DFT results

When the (110) surface of RhCo4Ga5 in P4/mmm (6.1 Å film) is calculated with DFT (r2SCAN) (remark: doubtful: the cell isn't fully relaxed), the E_surf is 1.59 J m-2. We ran r²SCAN+rVV10+SOC on the (110) surface of HfZrRuRh in F-43m (6.9 Å film) (remark: doubtful: it includes the strain energy of another functional's geometry) and found that its E_surf is 2.17 J m-2. When the (001) facet of Au₂Ag in I4/mmm (film 12.3 angstroms in thickness) is calculated with DFT (LDA) (remark: doubtful: it includes the strain energy of another functional's geometry), the E_surf is 1.30 J m-2. When the (112̄0) facet of YCuSi in P6̄m2 (film 4.1 angstroms in thickness) is calculated with DFT-PBEsol, the E_surf is 1.75 J m-2. We ran DFT (LDA) on the (110) facet of α-iron disilicide (film 5.7 angstroms in thickness) (remark: doubtful: it includes the strain energy of another functional's geometry) and found that its E_surf is 2.22 J m-2. When the (100) facet of Nb₂Pd in Fmmm (film 3.6 angstroms in thickness) is calculated with HISS+SOC (remark: doubtful: it includes the strain energy of another functional's geometry), the E_surf is 2.49 J m-2. When the (112̄0) facet of Ru₅Pt in P6̄m2 (film 5.4 angstroms in thickness) is calculated with PET-OMAD-S (machine-learned potential), the E_surf is 3.35 J m-2. When the (101̄0) facet of ScNi₃Ga₂ in P6₃/mmc (film 3.5 angstroms in thickness) is calculated with MACE-MPA-0 (machine-learned potential), the E_surf is 1.60 J m-2. When the (111) facet of Ir₆Al₂B in Fm3̄m (film 13.6 angstroms in thickness) is calculated with r²SCAN+rVV10, the E_surf is 2.74 J m-2. When the (101) facet of TiNiSi₂ in P4/nmm (film 9.8 angstroms in thickness) is calculated with DFT (LDA) (remark: doubtful: it includes the strain energy of another functional's geometry), the E_surf is 2.34 J m-2. We ran PET-OMat-S (machine-learned potential) on the (0001) facet of VSn₂ in P6₄22 (film 12.1 angstroms in thickness) and found that its E_surf is 0.68 J m-2. When the (101) facet of Sc₂HfRu₃ in P4/mmm (film 9.1 angstroms in thickness) is calculated with MACE-MPA-0 (machine-learned potential), the E_surf is 2.28 J m-2. When the (0001) facet of V₃Ru₂Fe₂ in R3̄m (film 17.7 angstroms in thickness) is calculated with SevenNet-0 (machine-learned potential), the E_surf is 2.75 J m-2. We ran PET-OMAD-S (machine-learned potential) on the (110) facet of Ta₂Ru in P4/mmm (film 9.0 angstroms in thickness) and found that its E_surf is 2.55 J m-2. When the (100) facet of Na₂ZnPH in P2₁/m (film 12.0 angstroms in thickness) is calculated with DFT (LDA) (remark: doubtful: it includes the strain energy of another functional's geometry), the E_surf is 0.40 J m-2. We ran DFT-PBEsol on the (110) facet of Co₄PdAl₅ in P4/mmm (film 6.0 angstroms in thickness) and found that its E_surf is 2.29 J m-2. We ran WC on the (110) surface of TaWMo in I4mm (13.5 Å film) (remark: doubtful: it includes the strain energy of another functional's geometry) and found that its E_surf is 3.19 J m-2. We ran DFT-PBEsol on the (101) surface of Cr8Rh in I4/mmm (8.1 Å film) and found that its E_surf is 3.40 J m-2. When the (110) facet of MgZrPd₂ in Fm3̄m (film 4.6 angstroms in thickness) is calculated with hybrid DFT (HSE06) (remark: doubtful: it includes the strain energy of another functional's geometry), the E_surf is 1.35 J m-2. When the (010) facet of CsRbPdSe₂ in Imm2 (film 7.6 angstroms in thickness) is calculated with DFT (r2SCAN), the E_surf is 0.39 J m-2. When the (11-20) surface of In2Ga2PSb3 in R-3m (4.0 Å film) is calculated with hybrid DFT (HSE06) (remark: doubtful: it includes the strain energy of another functional's geometry), the E_surf is 0.19 J m-2. When the (110) surface of MgHfZrZn in P4mm (8.7 Å film) is calculated with BLYP (remark: doubtful: it includes the strain energy of another functional's geometry), the E_surf is 1.19 J m-2. We ran PET-OMat-S (machine-learned potential) on the (10-10) surface of Mg3Ir2PtIn3 in P-62m (13.2 Å film) and found that its E_surf is 0.99 J m-2. We ran PET-OMat-S (machine-learned potential) on the (110) facet of Ti₃FeIr₂ in P4/mmm (film 4.1 angstroms in thickness) and found that its E_surf is 2.02 J m-2.